First-principles data

1. SrMgCu2Ge2 in P-3m1: SCAN calculated energy band gap 0.00 eV
2. anti-rutile Ti2N, -1% (110) biaxial strain: GFN1-xTB (tight binding) (remark: without LO-TO splitting) highest optical phonon frequency at Γ 370 1/cm
3. B7N6Sb in R3m: PET-OMat-S (machine-learned potential) V/N 7.5 Å³/atom
4. Cu3In3SiSe8 in P-4, in the unit cell of Cu3Ga3SiSe8: HSE06 calculated energy band gap 1.66 eV